First-principles data

1. YSc(BO₃)₂ (No. 148): r2SCAN meta-GGA shear modulus 70 GPa, elastic modulus (E) 184 GPa
2. GaGe₂AsTe₆ (No. 146), temperature: 600, bands: hse06, carriers: holes, doping: 19: phonons at Γ and the response to a field (r²SCAN+rVV10) zero-frequency dielectric constant ε(0) given to AMSET 34.1, effective energy of the polar optical phonons 16 meV
3. HP-bismuth(III) oxide (No. 159): r²SCANh net spin moment 0.0 Bohr magnetons per atom
4. TlBiGe₂Te₆ (No. 146): r²SCAN+rVV10 volume 33 Å3/atom
5. chalcopyrite BeSiAs₂: a fit to the RPA's screening (on r²SCAN's bands) inverse screening length 1.24 Å⁻¹
6. AlSi (No. 2): r2SCAN meta-GGA incompressibility 70 GPa
7. Ca2FeOsO6 (P21/c): r²SCANh calculated smallest valence-to-conduction band separation at the same k-point 2.24 eV, calculated band-gap energy (incl. SOC) 1.92 eV, theoretical density 6.16 g/cm^3, signed distance to the hull of all other phases (positive above) 28 meV atom⁻¹
8. MgZn₅As₄ (No. 110), temperature: 300: Boltzmann equation in r²SCAN+rVV10 mean phonon Γ/ω (r2SCAN+vdW, 300 K) 10.7 %
9. AlSiSe (No. 166): r²SCAN+D4 calculated energy gap 1.5 eV
10. AcZrNbO6 (P-31c): PBE0, of the electrons alone, at long wavelengths birefringence Δn 0.163, refractive index 1.979
11. TiGeO4 (Pmn21): HSE06 hybrid DFT calculated energy gap 3.3 eV
12. CrHfSbO₆ (No. 14), (10-3) surface plane: r²SCAN+U ionization potential 6.0 eV
13. AuGeSiP3 (Cc): r²SCAN+rVV10 volume 20 Å3/atom
14. PdTl (No. 194), (10-10) surface plane: r2SCAN meta-GGA γ_surf 0.1 J/m2
15. Mo2TcGe (P42/mmc), (112) surface: DFT (PBEsol) workfunction 4.4 eV
16. In5S7 (C2/m), (101) surface: r2SCAN meta-GGA γ_surf 0.2 J/m2
17. Pd₂PtCdIn₂ (No. 26): r2SCAN meta-GGA ΔHf -0.5 eV per atom
18. Tm₃O₄F (No. 12): r2SCAN meta-GGA ΔHf -4.1 eV per atom
19. Li2LuCu2Te4 (R-3m): r²SCAN+D4 shear modulus 17 GPa, elastic modulus (E) 44 GPa
20. Zr₅ReOs₄ (No. 166): r2SCAN meta-GGA volume 18 Å3/atom
21. LiBaYCd3Sb4 (P21/m), (101) surface: r2SCAN meta-GGA γ_surf 0.3 J/m2
22. α-Zr₅Si₄, (201) surface plane: r2SCAN meta-GGA workfunction 4.0 eV
23. Sr(N₃)F (No. 187): PBE0 static εr 12
24. alpha-magnesium sesquicarbide: r²SCANh, of the electrons alone, at long wavelengths birefringence Δn 0.713, refractive index 2.237